Calculated properties

| compound | case | functional | remark | result |
|---|---|---|---|---|
| bare (100) face of TiN | surface Ti atom (bonded to 5 N, and to N of the adsorbate; 0.1 Å above the adsorbate-free surface's top heavy atom) beside the adsorbed product of the step HfCp(NMe2)3 → Hf(C5H5)(NMe2)2* + NMe2*, θ = 0.86 nm⁻² | RPBE ΔSCF on r²SCAN+rVV10 geometries | its lab check passed, but had no case like this; the program warned about the relaxation's electronic state; its calibration, in a metal, may not carry over; the product may have lower forms | Ti 2p3/2 XPS peak position on a Fermi-referenced binding-energy scale calibrated with one measured line 455.17 eV |
| a-Y2O3 on a-SiO2 | Y atom (bonded to 7 O at 2.29 to 2.55 Å; 3.2 Å into the amorphous Y2O3 from the interface) in a stack | r²SCAN ΔSCF on HSE06 geometries | atoms' shifts narrowly missed their lab check; one small model of the interface | ΔBE(Y 3d) vs. the amorphous Y2O3 interior mean 0.71 eV |
| clean Cu(111) surface | reaction SiMe2(tBu)(NMe2) → C8H20NSi* + H* (by C-H scission; SiMe2(tBu)(NMe2) = (tert-butyl)(dimethylamino)dimethylsilane), simulation cell cross-section 0.88 nm² | optB88-vdW//r²SCAN+rVV10 | not checked against measurements | final-state energy with products adsorbed, relative to reactants at infinite separation 0.01 eV |
| 4H-SiC(0001):H (one H on every first-layer Si) | O atom (in OH; bonded to H, and to Si of the surface; donating an H bond to O) of reacted O3 (split into OH (with H from the slab, on Si) and HO2 (with H from the slab, on Si)), θ = 1.02 nm⁻² | r²SCAN ΔSCF on r²SCAN+rVV10 geometries | not checked against measurements; other products may be lower | O 1s core-level shift with respect to O bound to another O in gaseous O3 -4.80 eV; initial-state contribution to the O 1s core-level shift relative to O bonded to O in gas-phase O3 -3.01 eV; O 1s final-state shift with respect to O bound to O in gas-phase O3 -1.79 eV |
| α-SiO2(0001) (quartz) bearing 9.7 geminal Si-OH groups per nm² | ordered monolayer of the silanetriol C8H20O3Si (O-H* + R-Si(OH)3 → O-Si(OH)2R* + H2O, R = octyl), Γ = 3.25 molecules nm⁻², 2/cell | rev-vdW-DF2 | the silanes aren't cross-linked | count of tail torsion angles in the gauche state 0 per cell; average number of bonds to the surface 1 per molecule; average length of the bonds between the molecule's silicon and surface oxygen 1.69 Å |
| bilayer of H-MoSTe (S-Mo-Te from the bottom) on MoSe2 with its upper layer shifted 1/6 of the cell's long diagonal from AbA AbA stacking | sites lettered from the bottom, anions in capitals, strained to a common lattice, AbA BcB is at 1/3 | r²SCAN+rVV10 | not checked against measurements | ΔE relative to AbA BcB stacking 53.38 meV per unit cell; d_int (distance between the layers' facing atomic planes) 3.491 Å; electrostatic potential step Δφ across the slab (vacuum above minus below) 1435.7 mV |
| an adatom of O on free-standing monolayer 1T-SnS2 | - | r²SCAN+rVV10 | - | preferred charge state when the Fermi level lies at the middle of the band gap 0.00 e |
| a-In-Ga-Zn-O (In:Ga:Zn = 3:2:1) containing an O_i defect | at a site where it rests at charge 0 as a peroxide ion, with O bonded to Ga at 1.97 Å, Ga at 2.02 Å, Zn at 2.15 Å, and O bonded to In at 2.18 Å, Zn at 2.24 Å | r2SCAN | a learned potential made the glass; not checked against measurements, and a related check on crystals missed; one site in one model | charge-state transition level (0/-2) referenced to the VBM 0.89 eV |
| gas-phase ion-pair formation e⁻ + nOctSH → CH3CH2CH2CH2CH2CH2CH2CHSH⁺ + H⁻ + e⁻ | parent molecule: 1-octanethiol | ωB97M-V//ωB97X-D3(BJ) | not checked against measurements | thermochemical threshold at 0 K 9.78 eV |
| amorphous MgAl2O4 | reaction Mg-O + H2O → Mg-OH + H-O of one molecule with one Mg-O bond, at one 2.14 Å bond picked for a low product, with the attacked Mg bonded to 5 O, and the leaving O to 2 Al and 2 Mg at angles of 106°, 116° and 130° to the bond, in the product | r²SCAN+rVV10 | a learned potential made the glass; other bonds change too | Bader atomic charge Q of the attacked magnesium centre 1.68 e; leaving O Bader charge -1.51 e; QTAIM charge of the molecule's O atom -1.47 e; QTAIM charge of the transferred H atom 0.62 e |
| N on O's site in amorphous In-Ga oxide (In:Ga = 1:1) | at an O site originally bonded to Ga at 2.02 Å, In at 2.09 Å, In at 2.17 Å, In at 2.33 Å | HSE06 | a learned potential made the glass; not checked against measurements, and a related check on crystals missed; one site in one model | V_O filling energy per ½N2 (charge 0 vacant, -1 occupied, ε_F at the CBM, negative if energy is released) -0.12 eV; V_O filling energy per ½N2 (charge +2 vacant, -1 occupied, ε_F at the CBM, negative if energy is released) -1.59 eV |
| substitutional Mo on one Si site 1.9 Å below the Si-terminated TaSi2(10-12) surface | - | r²SCAN+rVV10 on rescaled rev-vdW-DF2 geometries | the same calculation in rev-vdW-DF2 missed its lab check on pure metals | E_sub (Mo replacing Si, solid Mo and Si as references) 1.93 eV; E_seg (vs. equivalent site 4.2 Å deep, negative when this site is preferred) -0.30 eV |
| β-Si3N4(0001) with 6.0 OH and 6.0 NH per nm² | MoO2Cl2 adsorbed on a full inhibitor layer of (dimethylamino)trimethylsilane (bound by SiMe3(NMe2) + H* → SiC3H9* + C2H7N; 2.0 per nm²), less one molecule per cell,, 1.50 nm² cell | transition-state theory on optB88-vdW//r²SCAN+rVV10 | not checked against measurements; the slab has a lower form; with estimated vibrations | k_B T² d ln k_des/dT for molecular desorption at 400 °C 0.77 eV; 250 °C rate constant for desorption as the intact molecule, as log10(k/s⁻¹) 9.5; 400 °C rate constant for desorption as the intact molecule, as log10(k/s⁻¹) 11.2; 550 °C rate constant for desorption as the intact molecule, as log10(k/s⁻¹) 12.3 |
| 2H-molybdenum diselenide | Sn at the Se position | HSE06 | a further charge may be stable | maximum stable charge state, q_max 0.00 e; lowest stable charge state q -2 e |
| wurtzite AlN with 16.7% In on the cation sublattice | (0001) growth plane, 0% biaxial strain, disorder represented by a single quasi-random Al40In8N48 supercell | r²SCAN+rVV10 | this method missed its lab check | high-frequency dielectric constant perpendicular to the c axis 4.58; ε_zz^∞ (z ∥ c) 4.79 |
| the aqueous equilibrium [Sb(OH)4]⁻ + HF ⇌ [SbF(OH)3]⁻ + H2O | - | LC-ωPBE-D3(BJ)/SMD//B3LYP-D4 with no outer waters | not checked against measurements, and ωB97M-V/SMD's mean absolute error on binding constants is 8.1 log units | log K at 25 °C 12.7 |